Computed values

Q: What does HSE06 ΔSCF on r2SCAN geometries give for a Zn atom (with a share of the trapped electrons; neighbours O at 1.96, 2.06 and 2.08 Å; nearest metal Zn at 2.62 Å; 1.84 Å from the defect) at an O vacancy holding one H (charge -1; as H on metal; the missing O was bonded to 1 In and 3 Zn; nearest metals In at 1.5 Å, Zn at 1.8 Å, Zn at 1.9 Å, Zn at 2.2 Å and In at 3.3 Å) in amorphous In-Zn oxide (In:Zn = 1:3) (remark: not checked against measurements; a learned potential made the glass; it may ionize in a larger cell; metals trap two of the electrons, and in HSE06 such forms are almost never as stable as charge +1; without the cell's charged background, about 0.2 eV higher per unit of positive charge)?
A: The Zn 2p binding energy relative to the average for zinc in the defect-free film is 0.12 eV.

Task: estimate the r2SCAN ΔSCF result for a Zn atom (neighbours O at 1.96, 2.04, 2.04 and 2.50 Å; H at 1.68 Å; nearest metal Zn at 2.94 Å; 1.68 Å from the defect) at an O vacancy holding two H (charge 0; as two H on metals; the missing O was bonded to 2 In and 2 Zn; nearest metals In at 2.0 Å, Zn at 2.1 Å, Zn at 2.2 Å, In at 2.9 Å and Ga at 3.1 Å) in amorphous oxide with a metal composition of In:Ga:Zn = 1:1:4 (remark: not checked against measurements; a learned potential made the glass).
Answer: Zn 2p binding energy relative to the average for zinc in the defect-free film 0.32 eV

Task: estimate the r2SCAN ΔSCF result for a Zn atom (neighbours O at 1.95, 1.98 and 1.99 Å; H at 1.67 Å; nearest metal Zn at 3.00 Å; 1.67 Å from the defect) at an O vacancy holding one H (charge +1; as H on metal; the missing O was bonded to 1 In and 3 Zn; nearest metals Zn at 1.9 Å, Zn at 2.0 Å, In at 2.3 Å, Zn at 2.6 Å and Zn at 3.4 Å) in amorphous In-Zn oxide (In:Zn = 1:2) (remark: not checked against measurements; a learned potential made the glass; without the cell's charged background, about 0.2 eV higher per unit of positive charge).
Answer: Zn 2p binding energy relative to the average for zinc in the defect-free film 0.27 eV

Task: estimate the HSE06 ΔSCF on r2SCAN geometries result for a Zn atom (neighbours O at 1.88, 1.91, 2.03 and 2.13 Å; nearest metal Ga at 3.01 Å) in amorphous oxide with a metal composition of In:Ga:Zn = 3:1:1 (defect-free, quenched sample 8) (remark: not checked against measurements; a learned potential made the glass).
Answer: Zn 2p binding energy relative to the average for zinc in the defect-free film 0.20 eV

Task: estimate the r2SCAN ΔSCF result for the nearest metal to an H on metal at an O vacancy holding one H (charge +1) in indium zinc oxide (amorphous, 2 In per 1 Zn) (remark: not checked against measurements; a learned potential made the glass; without the cell's charged background, about 0.2 eV higher per unit of positive charge; some sites include a lasting rearrangement of the glass).
Answer: Zn 2p ⟨ΔEb⟩ over 7 Zn sites (zero at the mean Zn binding energy of the film without defects) 0.35 eV, Zn 2p BE shift vs. the defect-free film's Zn mean (lowest of 7 Zn sites) -0.01 eV and Zn 2p core-level shift (CLS) from the mean Zn 2p BE of the defect-free film, maximum across the 7 sites that are Zn 0.84 eV

Q: What does LAK ΔSCF on r2SCAN geometries give for a metal with a share of the trapped electrons at an O vacancy holding one H (charge -1; with two electrons trapped on metals) in amorphous Ga-Zn oxide (Ga:Zn = 1:1) (remark: not checked against measurements; a learned potential made the glass; without the cell's charged background, about 0.2 eV higher per unit of positive charge; some sites may ionize in a larger cell; some sites aren't minima in HSE06; some sites include a lasting rearrangement of the glass)?
A: The Zn 2p ⟨ΔEb⟩ over 23 Zn sites (zero at the mean Zn binding energy of the film without defects) is -0.12 eV, the Zn 2p BE shift vs. the defect-free film's Zn mean (lowest of 23 Zn sites) is -0.72 eV, the Zn 2p core-level shift (CLS) from the mean Zn 2p BE of the defect-free film, maximum across the 23 sites that are Zn is 0.59 eV, the site-averaged Zn 2p CLS in 2-fold oxygen coordination (4 sites, site BE minus mean Zn BE in the defect-free film) is 0.30 eV and the site-averaged Zn 2p CLS in 3-fold oxygen coordination (18 sites, site BE minus mean Zn BE in the defect-free film) is -0.21 eV.

Q: What does PBEsol ΔSCF on HSE06 geometries give for a Zn atom (bonded to 3 O at 2.03 to 2.10 Å and 1 C at 2.05 Å; bonded to the added C; 1.1 Å into the amorphous InGaZn4O7 from the interface) at C on O's site with added H (charge -1; 1.6 Å into the amorphous InGaZn4O7 from the interface) in a stack of amorphous Al2O3 on an amorphous InGaZn4O7 substrate (remark: atoms' shifts narrowly missed their lab check; one small model of the interface)?
A: The Zn 2p core-level shift (CLS) referenced to the same atom in the defect-free cell is -0.47 eV, the Zn 2p ΔBE, initial-state part (with defect minus without, same atom) is -0.05 eV and the screening part of the defect-induced Zn 2p core-level shift (same atom, with vs. without the defect) is -0.42 eV.

Q: What does HSE06 ΔSCF on r2SCAN geometries give for a Zn atom (neighbours O at 1.83, 1.88 and 1.94 Å; nearest metal Zn at 2.87 Å) in gallium zinc oxide (amorphous, 1 Ga per 2 Zn) (defect-free, quenched sample 4) (remark: not checked against measurements; a learned potential made the glass)?
A: The Zn 2p binding energy relative to the average for zinc in the defect-free film is 0.36 eV.

Q: What does HSE06 ΔSCF on r2SCAN geometries give for a Zn atom (with a share of the trapped electrons; neighbours O at 2.00, 2.05 and 2.12 Å; nearest metal Zn at 2.61 Å; 1.41 Å from the defect) at an O vacancy (charge 0; the missing O was bonded to 1 Ga and 3 Zn; nearest metals Zn at 1.4 Å, Zn at 1.8 Å, Zn at 1.9 Å, Ga at 3.0 Å and Zn at 3.4 Å) in gallium zinc oxide (amorphous, 1 Ga per 5 Zn) (remark: not checked against measurements; a learned potential made the glass; includes a lasting rearrangement of the glass)?
A: The Zn 2p binding energy relative to the average for zinc in the defect-free film is -0.28 eV.

Q: What does HSE06 ΔSCF on r2SCAN geometries give for a Zn atom (with a share of the trapped electrons; neighbours O at 1.94, 1.97 and 2.35 Å; nearest metal Ga at 2.39 Å; 3.24 Å from the defect) at an O vacancy holding one H (charge -1; as H on metal; the missing O was bonded to 1 In and 3 Zn; nearest metals Zn at 2.0 Å, Zn at 2.2 Å, In at 2.2 Å, Zn at 2.4 Å and Zn at 3.2 Å) in amorphous In-Ga-Zn oxide (In:Ga:Zn = 2:1:3) (remark: not checked against measurements; a learned potential made the glass; it may ionize in a larger cell; metals trap two of the electrons, and in HSE06 such forms are almost never as stable as charge +1; without the cell's charged background, about 0.2 eV higher per unit of positive charge)?
A: The Zn 2p binding energy relative to the average for zinc in the defect-free film is -0.16 eV.